With ωB97X-D3(BJ), we obtain for the transition state of the gas-phase protolysis MoBr4 + HN(CH3)2 → Mo(N(CH3)2)Br3 + HBr (triplet path) a Mo-Br distance (breaking bond) of 3.87 Å, a Mo-Br Mayer bond order (breaking bond) of 0.11, a H-N distance (breaking bond) of 1.32 Å, a H-N Mayer bond order (breaking bond) of 0.33, a Mo-N distance (forming bond) of 1.98 Å and a Mo-N Mayer bond order (forming bond) of 0.87.
With ωB97X-D3(BJ), we obtain for the association complex formed by MoBr₄ and SiH(CH₃)₃ in the gas phase before they exchange ligands to yield MoHBr₃ and SiBr(CH₃)₃ (spin triplet) a Mo-Br distance (bond that the reaction breaks) of 2.39 Å, a Mo-Br Mayer bond order (bond that the reaction breaks) of 1.11, a Si-H distance (bond that the reaction breaks) of 1.51 Å, a Si-H Mayer bond order (bond that the reaction breaks) of 0.59, a Mo-H distance (bond that the reaction forms) of 1.88 Å and a Mo-H Mayer bond order (bond that the reaction forms) of 0.27.
Calculations on the silyl-transfer reaction MoBr₄ + Si₂Cl₆ → Mo(SiCl₃)Br₃ + SiBrCl₃ in the gas phase with ωB97X-D3(BJ) yield a Mo-Br distance (reacting bond in the first reactant) of 2.36 Å, a Mo-Br Mayer bond order (reacting bond in the first reactant) of 1.17, a Hirshfeld charge on the Mo in the first reactant of 0.49 e, a Si-Si distance (reacting bond in the second reactant) of 2.31 Å, a Si-Si Mayer bond order (reacting bond in the second reactant) of 0.90 and a Hirshfeld charge on the Si at the reaction site in the second reactant of 0.24 e.